Simulation summary

Formula; Space group; System; Functional; Coherence (tunnelling) conductivity normalised to total κ_L at 300 K (BTE, MLIP force constants) [%]; Fraction of the scattering of heat-carrying phonons arising from four-phonon (4ph) processes at 300 K in a Boltzmann transport calculation with a machine learning interatomic potential (MLIP) [%]; MLIP-BTE mean free path Λ_50 at 50% thermal conductivity accumulation at 300 K [nm]; MLIP lattice thermal conductivity in the a direction at 300 K from the phonon BTE [W m-1 K-1]; Lattice contribution to the thermal conductivity along b at 300 K (Boltzmann transport, ML interatomic potential) [W m-1 K-1]; MLIP-based BTE lattice thermal conductivity along c at 300 K [W m-1 K-1]; experiment
CdGa2O4; No. 227; temperature: 300; Boltzmann equation in PET-MAD, on a structure that the potential relaxed and DFT didn't; 7.00; 4.0; 54.4; 10.27; 10.27; 10.27; -
Y4Bi3O6F9; No. 7; temperature: 300; Boltzmann equation in PET-MAD, on a structure that the potential relaxed and DFT didn't; 49.90; 8.8; 7.3; 1.05; 1.13; 1.82; -
Mg2AlTaO6; R3; temperature: 300; Boltzmann equation in PET-MAD, on a structure that the potential relaxed and DFT didn't; 4.38; 2.6; 45.5; 8.82; 8.82; 7.80; -
ZnBe4Te5; R3m; temperature: 300; Boltzmann equation in PET-MAD, on a structure that the potential relaxed and DFT didn't; 0.38; 10.9; 157.4; 33.44; 33.44; 19.19; -
Sr2CrVO7F; No. 4; temperature: 300; Boltzmann equation in PET-MAD, on a structure that the potential relaxed and DFT didn't; 52.83; 26.0; 3.2; 0.92; 0.88; 0.89; -
Si3P4; No. 12; temperature: 300; Boltzmann equation in PET-MAD, on a structure that the potential relaxed and DFT didn't; 0.00; 7.0; 138.4; 7.12; 59.10; 22.59; -
YScO3; No. 148; temperature: 300, grain: 20; Boltzmann equation in PET-MAD, on a structure that the potential relaxed and DFT didn't; 4.52; 3.3; 66.1; 9.68; 9.68; 9.80; YScO3 (cubic sesquioxide, Ia-3): thermal conductivity 4.1 W/(m K) (single crystal, undoped)
LaN; No. 225; temperature: 300; Boltzmann equation in PET-MAD, on a structure that the potential relaxed and DFT didn't; 2.00; 13.0; 13.8; 8.11; 8.11; 8.11; -